DFT results

## bare W(110) as against amorphous SiO$_{2}$ with 4.1 × 10¹⁴ OH/cm², initial uptake of (cyclopentadienyl)tris(dimethylamido)hafnium after the inhibitor (dimethylamino)trimethylsilane (100 Pa; a full layer wherever it stays), p$_{precursor}$ = 10 Pa
transition-state theory on optB88-vdW//r2SCAN+rVV10 (no better than guessing on published processes) results
remark: r2SCAN+rVV10 missed its lab check on sticking probabilities; first steps on ideal surfaces, not a film's selectivity; one patch of a glass that a learned potential made; the slab has a lower form; this approach missed its lab check on selectivity; uptake on SiO2 is rough; uptake on W(110) is rough
log10 uptake rate on W(110) minus log10 uptake rate on SiO$_{2}$ at 150 °C: 11.8
log10 uptake rate on W(110) minus log10 uptake rate on SiO$_{2}$ at 250 °C: 9.1